DFT results

Crystal, Space group, Method, Remark, Result
Ba3CrNb2O9, P-3m1, r2SCAN+U, "may be too low, without LO-TO splitting", phonon cut-off frequency ν_max 731 cm-1
GaVO3, Cmcm, r2SCAN+U, -, phonon cut-off frequency ν_max 766 cm-1; maximum longitudinal phonon frequency at the Gamma point 756 cm-1; average phonon wavenumber 400 cm-1; Θ_D from the first moment of the phonon DOS 768 K; largest phonon DOS gap 0 cm-1; ZPE 74.4 meV/atom
A15 Nb3Pt, Pm-3n, r2SCAN, -, phonon cut-off frequency ν_max 282 cm-1; average phonon wavenumber 140 cm-1; Θ_D from the first moment of the phonon DOS 269 K; largest phonon DOS gap 0 cm-1; ZPE 26.1 meV/atom; specific heat capacity at constant volume c_V (T = 298 K) 0.202 J/(g K)
Ca2ScWO6, P21/c, r2SCAN+U, -, phonon cut-off frequency ν_max 806 cm-1; average phonon wavenumber 336 cm-1; Θ_D from the first moment of the phonon DOS 646 K; largest phonon DOS gap 110 cm-1; ZPE 62.6 meV/atom; specific heat capacity at constant volume c_V (T = 298 K) 0.486 J/(g K)